DFT results

Q: What does r²SCAN on r²SCAN+rVV10 geometries give for the 4-cation-layer brookite TiO2(210) slab in vacuum (Miller indices referred to a 9.2 × 5.4 × 5.1 Å cell, 4 H2O adsorbed per 73 Å² surface cell on each side) (remark: not checked against measurements; these methods wrongly put other TiO2 phases below rutile)?
A: The total energy minus the energies of bulk rutile (P42/mnm) and isolated H2O at 0 K is -59.9 meV per cation and the E_bulk(parent crystal) − E_bulk(rutile, P42/mnm) is -28.7 meV per cation.